Simulation summary

Within r2SCAN+rVV10//rev-vdW-DF2, Al(N(CH3)2)3I on Al-terminated γ-TiAl(110) (remark: the same calculation in rev-vdW-DF2 missed its lab check; the slab's lower magnetic state isn't used) is found to have a formation energy (against Al(s), CH4(g), NH3(g), HI(g) and H2(g)) of 1.46 eV.
Within optB88-vdW//rev-vdW-DF2, CH2CCCH2CHC adsorbed on the Ir (211) facet (remark: the same calculation in rev-vdW-DF2 missed its lab check) is found to have a formation energy (against CH4(g) and H2(g)) of 5.00 eV.